formula  space group  functional  result
HfTa₂Mn₃  P4/mmm  DFT-r2SCAN  magnetic moment on the hafnium atom -0.08 μ_B; magnetic moment on the tantalum atom -0.11 μ_B
Cu₂AsS₄  I4̄2m  DFT-r2SCAN  magnetic moment on the copper atom 0.14 μ_B; magnetic moment on the sulfur atom 0.06 μ_B
HfCrFeAl  F-43m  DFT-r2SCAN  magnetic moment on the chromium atom 3.16 μ_B; magnetic moment on the iron atom -0.43 μ_B
K₃Ac₃PaS₈  R3̄m  r²SCAN+rVV10  magnetic moment on the protactinium atom 0.92 μ_B